Simulation summary

compound & system & functional & remark & quadrupole coupling C_Q of ¹¹⁵In [MHz] & field-gradient asymmetry η \\
\hline
low-density a-InGaZnO$_{4}$ (ρ = 5.53 g/cm³) & In atom (neighbours O at 2.05, 2.07, 2.18, 2.19 and 2.23 Å; nearest metal In at 3.14 Å; 2.35 Å from the defect) at an O vacancy (charge +2; the missing O was bonded to 3 In; nearest metals In at 2.3 Å, In at 2.4 Å, In at 3.0 Å, Ga at 3.5 Å and In at 3.6 Å) & HSE06 on r²SCAN geometries & such values missed their lab check, which had only other elements; a learned potential made the glass; includes a lasting rearrangement of the glass; the sign means little, as η is near 1 & -170 & 0.94 \\